* a-InGaZnO<sub>4</sub> cooled at a rate of 270 × 10¹² K/s, Zn atom (with a share of the trapped electrons; neighbours O at 2.13, 2.15, 2.17 and 2.18 Å; nearest metal In at 2.64 Å; 2.59 Å from the defect) at interstitial H (charge -1; as a hydroxyl; nearest metals Ga at 2.5 Å, Ga at 2.6 Å, Zn at 2.6 Å, Ga at 2.8 Å and Zn at 2.9 Å): LAK ΔSCF on r2SCAN geometries (remark: not checked against measurements; a learned potential made the glass; it may ionize in a larger cell; metals trap two of the electrons, and in HSE06 such forms are almost never as stable as charge +1; without the cell's charged background, about 0.2 eV higher per unit of positive charge) XPS chemical shift ΔE<sub>b</sub> of the Zn 2p level relative to its mean in the defect-free film 0.17 eV